a single Ni adatom on Si(100)-(2×1), with one H on each dimer atom by HSE06+D3(BJ)//r2SCAN+rVV10 (remark: the same calculation in r2SCAN+rVV10 missed its lab check on metal adatoms; the adatom is metastable, as it's lower once it enters or rearranges the surface; it lies within the top layers, so is no ordinary adatom) -> E$_b$ of the adatom relative to the free atom (negative = bound) -3.073 eV
dissociation of adsorbed SiCl$_3$I into adsorbed SiCl$_3$ and I on the Co/Si-terminated CoSi(100) surface by optB88-vdW//rev-vdW-DF2 (remark: the same calculation in rev-vdW-DF2 missed its lab check) -> transition-state energy relative to the adsorbed reactant 0.14 eV, transition-state energy relative to the gas-phase reactant -0.94 eV
amorphous Si3N4, reaction Si-N + NH3 → Si-NH2 + H-N of one molecule with one Si-N bond, at one 1.65 Å bond picked for a low transition state and for a low product, with the attacked Si bonded to 4 N, and the leaving N to 3 Si at angles of 118° and 132° to the bond by PBE0-D3(BJ) on r2SCAN+rVV10 geometries (remark: a learned potential made the glass; the attacked bond doesn't fully break) -> theoretical zone-centre energy gap of the cell at the reaction's saddle point 5.16 eV, theoretical E$_g$(Γ) of the product cell 5.07 eV
Zn_4 cluster on the clean α-Al$_2$O$_3$(0001) surface, unreacted with the surface by PBEsol (remark: the same calculation in r2SCAN+rVV10 missed its lab check; the flat form isn't level) -> energy of the heaped or upright form less the flat-lying form -0.16 eV
I41/amd TiO$_2$ (anatase) as a freestanding (001) slab 6 cation layers thick, 2×2 supercell, 3 HCl adsorbed on each surface per 57 Å² cell by r2SCAN on r2SCAN+rVV10 geometries (remark: not checked against measurements) -> surface formation energy (mean of both faces, relative to the crystal and free HCl at 0 K) 0.06 J m⁻², [E(slab + n HCl) − E(bare slab) − n E(HCl)]/n -1.322 eV
a-InGaZnO$_4$ (low density, 4.75 g/cc), O atom (bonded to 2 In and 1 Zn at 1.90 to 2.10 Å), non-defective cell, melt-quench realization 6 by r2SCAN (remark: such values missed their lab check; a learned potential made the glass) -> oxygen-17 quadrupolar coupling C_Q 4.98 MHz, asymmetry parameter η of the electric field gradient tensor 0.71
In-Ga-Zn oxide (amorphous, 5:1:3 metal atomic ratio), In atom (bonded to 5 O; 2.09 Å from the defect) at an O vacancy (charge +2; the missing O was bonded to 4 In; nearest metals In at 2.1 Å, In at 2.4 Å, In at 2.5 Å, In at 2.6 Å and Zn at 3.7 Å) by r2SCAN (remark: such values missed their lab check, which had only other elements; a learned potential made the glass) -> C_Q (e²qQ/h) of ¹¹⁵In 196 MHz, asymmetry parameter η of the electric field gradient tensor 0.84
gaseous TiBr, name: titanium monobromide by ωB97M-V//ωB97X-D3(BJ) -> multiplicity of the most stable spin state 4
In-Ga-Zn oxide (amorphous, 3:1:1 metal atomic ratio), interstitial H (charge 0; as H on metal; nearest metals In at 1.9 Å, Ga at 2.0 Å, Zn at 2.4 Å, In at 3.5 Å and Zn at 3.6 Å) by HSE06 on r2SCAN geometries (remark: not checked against measurements; a learned potential made the glass; the structure isn't a minimum in HSE06; this form is never the stable one in HSE06) -> standard deviation of the complete electron paramagnetic resonance line shape from hyperfine coupling to indium, gallium and hydrogen nuclei 37.3 mT, square root of the second central moment of the full EPR spectrum due to In, Ga and H hyperfine interactions without the nucleus contributing most 13.8 mT, spin delocalization (participation ratio, fraction of the ~170-atom cell) 0.023
Zr-site Al in the TiN(111)/o-phase Hf$_{0.5}$Zr$_{0.5}$O$_2$/TiN(111) capacitor enriched in O by 5.6 atoms/nm², in orthorhombic Hf$_{0.5}$Zr$_{0.5}$O$_2$, 3.1 Å from the outermost electrode plane at interface 2, site coordinated by 6 O, areal density 6.3×10¹³ cm⁻² by PBEsol (remark: one site in one model; not checked against measurements) -> defect formation energy, Fermi level at that of the electrode, fcc Al and hcp Zr references 0.89 eV
bare Ru(0001), reaction C5H9O2* → C5H9O* + O* at a full inhibitor layer of pivalic acid (bound by tBuCOOH → C5H9O2* + ½ H2; 3.8 per nm²), 1.57 nm² cell by rev-vdW-DF2//r2SCAN+rVV10 (remark: r2SCAN+rVV10 missed its lab check on layers' densities and losses; the products may lie far above their lowest places) -> energy of reaction to the adsorbed products 0.44 eV
CH$_2$C* dissociation to CH$_2$* + C* on MnP-type RhSi(011) (Si termination, b < a < c setting) by harmonic transition-state theory on RPBE//rev-vdW-DF2 -> log₁₀ of the forward rate constant k$_f$ (s⁻¹) at 200 °C -10.2, log₁₀ of the forward rate constant k$_f$ (s⁻¹) at 300 °C -6.0, log₁₀ of the forward rate constant k$_f$ (s⁻¹) at 400 °C -3.1, log10 k$_b$ (s⁻¹ per site, unit coverages) at 300 °C 2.8
In-Ga-Zn oxide (amorphous, 3:1:2 metal atomic ratio), non-defective cell, melt-quench realization 2 by r2SCAN ΔSCF (remark: such values missed their lab check; a learned potential made the glass) -> shift in the average binding-energy separation (O 1s minus In 3d) with respect to crystalline In$_2$O$_3$ 0.00 eV, shift in the mean binding-energy separation (O 1s minus Ga 2p) with respect to crystalline β-Ga$_2$O$_3$ -0.47 eV, shift in the average binding-energy separation (O 1s minus Zn 2p) with respect to crystalline ZnO -0.35 eV
wurtzite Zn0.67Mg0.33O with Ce on 2.08% of the cation sites and compensating vacancies on 2.08% of the cation sites, stress-free, one quasi-random Zn30Mg16CeO48 cell, single domain by r2SCAN+rVV10 -> e33 (clamped-ion) -0.49 C/m², internal-strain contribution to the piezoelectric constant e33 2.05 C/m², clamped-ion elastic modulus C33 293 GPa
gas-phase dissociation CF3OCF=CF2 → CF2CFO + CF3, parent molecule: perfluoro(methyl vinyl ether) by B2GP-PLYP-D3(BJ)//ωB97X-D3(BJ) (remark: not checked against measurements) -> bond dissociation energy D_0 2.25 eV
dissociation of adsorbed AlHI into adsorbed AlI and H on the Al/Co-terminated CoAl(110) surface by RPBE//rev-vdW-DF2 (remark: this method puts whole depositions too far uphill) -> reaction energy at infinite separation of the adsorbed species -0.16 eV